Formula; Space group; System; Functional; Remark; Line energy of an isolated step (extrapolated from terraces 6.0 to 14.9 Å wide) [meV/Å]
RuAl (ruthenium aluminide); Pm-3m, No. 221; [1-10] step on the (110) surface, no reconstruction, monolayer-high; RPBE on rescaled PBEsol geometries; "the same calculation in r2SCAN+rVV10 missed its lab check; not converged with the slab's thickness or the k-mesh"; 38.4